Simulation summary

formula; space group; system; functional; remark; result
In2GaAs3; P3m1; -; DFT-HSE06; -; theoretical smallest direct gap 0.382 eV
Mn2As2O7; C2/m; -; DFT-PBEsol; not the ground state; lowest optical phonon at the zone centre (negative if imaginary) -85.52 cm⁻¹
AuTi2As3; P-4m2; -; PET-OMat-S (machine-learned potential); -; "elastic constant C11 149.3 GPa; elastic constant C12 113.2 GPa; elastic constant C13 70.44 GPa; elastic constant C33 164.3 GPa; elastic constant C44 -5.07 GPa"
Ti2Te; P63/mmc; on the lattice of Pt2Te; DFT-HSE06; -; largest spin moment on one atom 0.852 μB
Ca2ZnWO6; I4/m; -; DFT-HSE06; without LO-TO splitting; highest zone-center phonon frequency 881 cm⁻¹
Sc4Cu3Ru; Im-3m; -; DFT-PBEsol; -; "density of states within about 0.4 eV of the Fermi level 0.699 states/eV per atom; shear modulus (Hill average) 46.90 GPa; Young's modulus (Hill average) 123.5 GPa; highest zone-centre vibration of the computed cell 251.2 cm⁻¹; energy of mixing from ScRu and ScCu in the Pm-3m structure -21.39 meV/atom; Poisson's ratio (Hill average) 0.317"
LuScV2O8; I-4; -; DFT-PBEsol; doubtful; mean electron effective mass 2.69 electron masses
HfTiSe4; P2_1; -; SCAN; doubtful: it includes the strain energy of another functional's geometry; energy of mixing from HfSe2 and TiSe2 in the P21/c structure 10.46 meV/atom
Ni3In2Ge; P6/mmm; -; DFT-r2SCAN; -; "lattice constant a 4.984 Å; lattice constant c 4.475 Å; density 8.251 g/cm³; mean distance to the nearest neighbour 2.548 Å"
Mo2Ru3; I4/mmm; -; DFT-HSE06; doubtful: it includes the strain energy of another functional's geometry; formation energy 0.2 eV per atom
Rb2K2Sr3CaAs4; Fmm2; -; DFT-HSE06; -; theoretical smallest direct gap 1.673 eV
AlMo5; Cmmm; -; DFT-HSE06; -; lowest optical phonon at the zone centre (negative if imaginary) 160.5 cm⁻¹
Ta3Cu; Cmmm; -; PET-OMAD-S (machine-learned potential); -; bulk modulus 177 GPa
Pt7Cu; Fm-3m; -; WC; -; formation energy -0.1 eV per atom
CdHg3ZnSTe4; Cm; -; DFT-r2SCAN; -; "density 6.919 g/cm³; mean distance to the nearest neighbour 2.653 Å; lattice constant a 14.81 Å; lattice constant b 4.488 Å; lattice constant c 10.95 Å; β of the conventional cell 119.4 °"
Sn2HfSiO8; Cmmm; -; PET-MAD-S 1.6+D3(BJ) (machine-learned potential); -; bulk modulus 233 GPa
LiY2RuO6; P2_1/c; -; DFT-HSE06; not the ground state; formation energy -2.6 eV per atom
Cu2HgSiS4; Pc; -; DFT-HSE06; -; theoretical band gap 2.0 eV
Ni7Ge; Fm-3m; biaxially strained by +1.2% in the (001) plane; DFT-PBEsol; -; "density of states within about 0.2 eV of the Fermi level 1.312 states/eV per atom; spin polarisation near the Fermi level -63.01 %; largest spin moment on one atom 0.563 μB; energy relative to the unstrained cell 2.225 meV/atom; mean in-plane stress, positive in tension 2.686 GPa"
LaScGa2; Fm-3m; -; vdW-DF3-opt1; -; volume 22 Å³ per atom
BaEu3Zn2; P4mm; -; DFT-HSE06; -; volume 38 Å³ per atom
Cd2SnSiAs4; I-42m; -; DFT-PBEsol; -; lowest optical phonon at the zone centre (negative if imaginary) 43.97 cm⁻¹
NaRa2O6Br; Fm-3m; biaxially strained by -1.5% in the (001) plane; DFT-HSE06; without LO-TO splitting; highest zone-center phonon frequency 679 cm⁻¹
Na2PbSnCl6; R3; under uniaxial strain of -3% in the [0001] direction; AM05; -; volume 29 Å³ per atom